Calculated properties

1. Pd3Bi (Pmma), Mg_Bi (site 2 of 2), 1 in every 8 substituted: r2SCAN+D3(BJ) N(E) within ~0.4 eV of E_F 0.467 states/eV per atom